Computed values

Within DFT (r2SCAN), 1T-HfSe2 (P-3m1) (temperature: 300, carriers: electrons, doping: 19) is found to have a mobility of electrons at 300 K by AMSET along the second-best axis of 40 cm²/(V s), a share of polar phonons in the pure crystal's scattering of electrons at 300 K of 97 %, a rate at which polar phonons scatter electrons in the pure crystal at 300 K of 110.0 per ps, a mobility with 10¹⁹ electrons per cm³ at 300 K by AMSET of 47 cm²/(V s), a conductivity with 10¹⁹ electrons per cm³ at 300 K by AMSET of 75 S/cm and a peak power factor with electrons at 300 K by AMSET along the best axis of 60.8 μW/(cm K²).